1. tetragonal InTaO4 in I4_1md: r2SCAN computed Eg^dir (with SOC) 3.29 eV
2. orthorhombic Ca4Au3Zn in Pmm2: r2SCAN second-order elastic constant C44 24.9 GPa, second-order elastic constant C55 19.5 GPa, second-order elastic constant C66 28.4 GPa
3. orthorhombic CaPdSn4 in Cmmm: r2SCAN atomic volume 25.7 Å³ per atom
4. cubic GdRh4Cd in F-43m: r2SCAN bare Drude plasma energy 4.27 eV, lowest plasmon excitation energy 10.04 eV, plasmonic quality factor −ε1/ε2 at 633 nm 0.45, absorptance averaged over the solar spectrum in the opaque limit 32 %, fraction of daylight transmitted by a 10-nm-thick film 21 %, mean ε2 over 800–2500 nm (interband only, no Drude term) 63
5. triclinic CuTa2F12 in P-1: r2SCAN+rVV10 shifted to the HSE06 gap n at 589 nm along the indicatrix axis 30° from the crystallographic c axis 1.50, refractive index at 589 nm in a direction 4° from the b axis 1.52, index of refraction at 589 nm along a principal axis tilted 31° from a 1.53
6. monoclinic NbOICl2 in C2: r2SCAN+rVV10 shifted to the HSE06 gap refractive index at 589 nm normal to the bc plane 2.38, refractive index at 589 nm for light polarized along b 2.72, index of refraction along c at a wavelength of 589 nm 3.28
7. orthorhombic MgPt4Al3 in Pmma: r2SCAN density of electronic states at εF 0.25 per eV per atom
8. rhombohedral Ba2RhAg in R3m: r2SCAN+rVV10 mean ε2 over 800–2500 nm (interband only, no Drude term) 23
9. ScPSe2S2 in P-1: r2SCAN+rVV10 electron effective mass parallel to the layers 0.75 mₑ, conduction-band density-of-states effective mass 1.7 mₑ, effective density of states in the conduction band at room temperature 5.8e+19 per cm³, energy separation to the next conduction band 0.55 eV, hole effective mass 1.6 mₑ, in-plane hole effective mass m*h,∥ 1.4 mₑ
10. Ba3P4 in Fdd2: r2SCAN+rVV10 hull distance 0.0 meV per atom, cohesive energy of the solid 4.17 eV per atom, mass density 4.26 g cm⁻³
11. tetragonal Hf3CrNi12 in P4/mmm: r2SCAN Cr magnetic moment 2.68 μ_B
12. monoclinic Au3AlSn in C2/m: r2SCAN gold 5d density of states at the Fermi energy per eV per gold atom 0.090, aluminum 3p density of states at the Fermi energy per eV per aluminum atom 0.39, tin 5s density of states at the Fermi energy per eV per tin atom 0.092, tin 5p density of states at the Fermi energy per eV per tin atom 0.56
13. orthorhombic VFeB in Pmma: r2SCAN occupation n_3d per V atom 3.9, normalized first moment of the occupied V 3d projected density of states about EF -2.59 eV, occupation n_3d per Fe atom 6.8, normalized first moment of the occupied Fe 3d projected density of states about EF -2.57 eV, occupation n_2p per B atom 2.7, normalized first moment of the occupied B 2p projected density of states about EF -4.26 eV
14. triclinic C20H20N4 in P-1: r2SCAN+rVV10 formation energy per atom 0.01 eV per atom
15. CeCrOS2 in C2/m: r2SCAN zz component of the O electric-field-gradient tensor in its principal axis system 3.13 ×10²¹ V/m², O-site field-gradient asymmetry parameter 0.22, unsigned quadrupole coupling constant (QCC) of O 1.94 MHz, frequency of the uppermost O NQR line 0.576 MHz
16. Ag2CuNpO6 in C2/m: r2SCAN+U ρλ along the worst axis 72.8 ×10⁻¹⁶ Ω m², transport spin polarisation 85 %